DFT results

Calculations on orthorhombic Cs₂AuNbS₄ in Fddd with r²SCAN+rVV10 yield an avg. Bader charge (Cs) of 0.83 e, an avg. Bader charge (Au) of 0.00 e, an avg. Bader charge (Nb) of 1.87 e and an avg. Bader charge (S) of -0.88 e.

Calculations on tetragonal LiCrF₄ in I4₁md with r²SCAN+U yield a shortest Cr–F distance of 1.86 Å and a shortest Li–F distance of 1.94 Å.